Calculated properties

formula; space group; theory; mass density [g/cm^3]; average distance from each atom to its closest neighbor [Å]; a-axis lattice constant [Å]; lattice constant b [Å]; cell length c [Å]; angle β between the conventional lattice vectors a and c [deg]
BaZrAl4Si3Ge; #6; DFT (PBE); 3.848; 2.586; 6.955; 4.196; 7.295; 90.42